First-principles data

* monoclinic Y₃ONSe₂ (C2/m): r2SCAN Fröhlich polaron constant α of conduction electrons 2.32, polaron binding energy for electrons 99 meV, polaronic electron mass 2.0 m_0, Frohlich coupling strength for holes 2.26, polaron binding energy E_p (holes) 98 meV, hole polaron effective mass 2.2 m_0
* triclinic Sr₂WN₃ (P-1), hole transport: r²SCAN+SOC (remark: The undoped crystal's own electrons and holes change the coefficient by 10 μV/K or more up to 10¹⁹ per cm³ at 900 K, and the second set's often at heavier doping and lower temperature too. Those values, of which some even have their sign reversed, hang on the gap, and on giving electrons and holes the same relaxation time. r2SCAN usually makes a gap too narrow. HSE06 gives these bands a gap of 1.71 eV) Seebeck coefficient (1e+18 cm⁻³ doping, 600 K) 769 uV/K, Seebeck coefficient (1e+19 cm⁻³ doping, 600 K) 571 uV/K, Seebeck coefficient (1e+20 cm⁻³ doping, 600 K) 372 uV/K, Seebeck coefficient (1e+21 cm⁻³ doping, 600 K) 170 uV/K